We ran rev-vdW-DF2 on r2SCAN+rVV10 geometries on one CH4 molecule in carbon-doped oxide (SiCOH) with two CH3 for every three Si (amorphous Si27C18O45H54 model) (remark: not checked against measurements; the glass is a bond-switching model; in some cells the gas only turns or shifts at the saddle, or one of the path's saddles is unconfirmed, so the barrier may be too low, or a lower path may be missing, or the top is approximate, as no saddle converged, or what the saddle joins is unconfirmed, or the barrier is only a lower bound for its path) and found that its 5-cell median of the bottleneck energy on the easiest permeation path through the glass, relative to the permeant in vacuum is 0.23 eV and its median percolation barrier for diffusion through 5 glass cells, each measured from its deepest site is 0.44 eV. When one CO molecule in amorphous SiO2 of low density (at one cell's bottleneck, in a ring of 10 Si and 10 O atoms, centred 2.86 Å from the nearest atom of the undisturbed glass, closest contact O to O 2.92 Å) is calculated with r2SCAN on r2SCAN+rVV10 geometries (remark: not checked against measurements; the glass is a bond-switching model), the Ea for permeation (highest transition state on the easiest route through the glass vs. the free gas) is 0.02 eV and the migration barrier from the lowest-energy site to the highest saddle point on the most favorable path through the glass is 0.13 eV. When one Xe atom in amorphous SiC:H dielectric whose H atomic fraction is 42% (represented by Si40C44H60) (bottleneck geometry for a single cell: centre to nearest atom of the empty glass 1.45 Å, shortest guest–glass separation Xe···H 2.53 Å) is calculated with r2SCAN on r2SCAN+rVV10 geometries (remark: not checked against measurements; the glass is a bond-switching model), the Ea for permeation (highest transition state on the easiest route through the glass vs. the free gas) is 2.56 eV and the migration barrier from the lowest-energy site to the highest saddle point on the most favorable path through the glass is 2.07 eV. We ran rev-vdW-DF2 on r2SCAN+rVV10 geometries on one triplet O2 molecule in amorphous SiBCN with 8 at.% H (Si28B24N54C8H10 model) (remark: not checked against measurements; the glass is a bond-switching model; the search can miss sites where the gas takes an electron or reacts; for the intact gas, which may also react with the glass; may be too low, as a cell with no path isn't counted; in some cells another electronic state may be lower, or the gas reacts beyond the saddle, or counted from a lower form of the glass, or the gas is partly an ion, which semilocal DFT favours, or some of the gas's spin passes to the glass) and found that its 4-cell median of the bottleneck energy on the easiest permeation path through the glass, relative to the permeant in vacuum is 1.15 eV. We ran r2SCAN on r2SCAN+rVV10 geometries on one NH3 molecule in amorphous silicon oxycarbide with 9% C and no H (modelled as Si42C10O64) (at one cell's bottleneck, in a ring of 14 Si, 2 C and 12 O atoms, centred 2.97 Å from the nearest atom of the undisturbed glass, closest contact H to O 2.45 Å) (remark: not checked against measurements; the glass is a bond-switching model; for the intact gas, which may also react with the glass; a lower path may be missing) and found that its Ea for permeation (highest transition state on the easiest route through the glass vs. the free gas) is -0.07 eV and its migration barrier from the lowest-energy site to the highest saddle point on the most favorable path through the glass is 0.50 eV.